Calculations on ordered NbW$_{0.5}$Mo$_{0.5}$ (P4/mmm, No. 123) with PET-OMat-S (machine-learned potential) yield a VRH shear modulus G of 56.46 GPa, an aggregate Young's modulus Y (VRH) of 156.0 GPa, an elastic modulus C$_{11}$ of 336.6 GPa, an elastic modulus C$_{12}$ of 160.6 GPa, an elastic modulus C$_{13}$ of 160.9 GPa and an elastic modulus C$_{33}$ of 338.4 GPa. Calculations on MnCo$_2$Ga$_3$ (P4/mmm, No. 123) with PET-OMat-S (machine-learned potential) yield a VRH shear modulus G of 65.91 GPa, an aggregate Young's modulus Y (VRH) of 171.4 GPa, an elastic modulus C$_{11}$ of 238.5 GPa, an elastic modulus C$_{12}$ of 82.65 GPa, an elastic modulus C$_{13}$ of 120.5 GPa and an elastic modulus C$_{33}$ of 168.5 GPa. With PET-OMat-S (machine-learned potential), we obtain for Ni$_4$Cu$_4$Zn (I4/mmm, No. 139) a VRH shear modulus G of 66.34 GPa, an aggregate Young's modulus Y (VRH) of 175.6 GPa, an elastic modulus C$_{11}$ of 282.4 GPa, an elastic modulus C$_{12}$ of 78.06 GPa, an elastic modulus C$_{13}$ of 137.2 GPa and an elastic modulus C$_{33}$ of 218.5 GPa. Calculations on ZrMoN (P4/nmm, No. 129) with PET-OMAD-S (machine-learned potential) yield a VRH shear modulus G of 133.3 GPa, an aggregate Young's modulus Y (VRH) of 338.7 GPa, an elastic modulus C$_{11}$ of 398.6 GPa, an elastic modulus C$_{12}$ of 178.2 GPa, an elastic modulus C$_{13}$ of 156.3 GPa and an elastic modulus C$_{33}$ of 432.0 GPa. With MACE-MPA-0 (machine-learned potential), we obtain for BaLa$_2$O$_2$ (I4/mmm, No. 139) a VRH shear modulus G of 16.76 GPa, an aggregate Young's modulus Y (VRH) of 43.10 GPa, an elastic modulus C$_{11}$ of 77.84 GPa, an elastic modulus C$_{12}$ of 18.25 GPa, an elastic modulus C$_{13}$ of 19.07 GPa and an elastic modulus C$_{33}$ of 43.54 GPa. Calculations on LiBaBi (P4/nmm, No. 129) with DFT-PBEsol yield a VRH shear modulus G of 19.05 GPa, an aggregate Young's modulus Y (VRH) of 47.10 GPa, an elastic modulus C$_{11}$ of 60.48 GPa, an elastic modulus C$_{12}$ of 14.08 GPa, an elastic modulus C$_{13}$ of 18.82 GPa and an elastic modulus C$_{33}$ of 44.86 GPa. Calculations on Y$_2$Sc$_2$AlN$_5$ (C2/m, No. 12) with DFT-PBEsol yield a VRH shear modulus G of 126.0 GPa, an aggregate Young's modulus Y (VRH) of 310.2 GPa, a VRH Poisson's ratio of 0.231, a longitudinal acoustic velocity (polycrystalline average) of 8.422 km s⁻¹ and an isotropic aggregate V$_S$ of 4.983 km s⁻¹. With DFT-PBEsol, we obtain for K$_2$SiAs$_2$ (Ibam, No. 72) a VRH shear modulus G of 11.12 GPa, an aggregate Young's modulus Y (VRH) of 28.80 GPa, a VRH Poisson's ratio of 0.294, a longitudinal acoustic velocity (polycrystalline average) of 3.606 km s⁻¹, an isotropic aggregate V$_S$ of 1.946 km s⁻¹ and an elastic Debye temperature θ$_D$ of 210.6 K. With DFT-r2SCAN, we obtain for SrAg$_2$SnS$_4$ (I222, No. 23) a VRH shear modulus G of 15.35 GPa, an aggregate Young's modulus Y (VRH) of 41.00 GPa, a VRH Poisson's ratio of 0.336, a longitudinal acoustic velocity (polycrystalline average) of 3.616 km s⁻¹, an isotropic aggregate V$_S$ of 1.797 km s⁻¹ and an elastic Debye temperature θ$_D$ of 208.1 K. With DFT-PBEsol, we obtain for Ga$_7$AlP$_2$Sb$_6$ (R3m, No. 160) a VRH shear modulus G of 32.35 GPa, an aggregate Young's modulus Y (VRH) of 81.55 GPa, an elastic modulus C$_{11}$ of 103.0 GPa, an elastic modulus C$_{12}$ of 36.57 GPa and an elastic modulus C$_{13}$ of 28.90 GPa. With EAM (force field), we obtain for TaWAu (P4/nmm, No. 129) (remark: doubtful: it relaxed to a cell whose proportions differ from the given one's by over 8%) a VRH shear modulus G of 64.00 GPa, an aggregate Young's modulus Y (VRH) of 172.2 GPa, an elastic modulus C$_{11}$ of 257.4 GPa, an elastic modulus C$_{12}$ of 143.8 GPa, an elastic modulus C$_{13}$ of 160.4 GPa and an elastic modulus C$_{33}$ of 222.6 GPa. Calculations on Si2S (P21/m) with rev-vdW-DF2 (remark: doubtful: it relaxed to a cell whose proportions differ from the given one's by over 8%) yield a VRH shear modulus G of 28.86 GPa, an aggregate Young's modulus Y (VRH) of 69.54 GPa and a VRH Poisson's ratio of 0.205.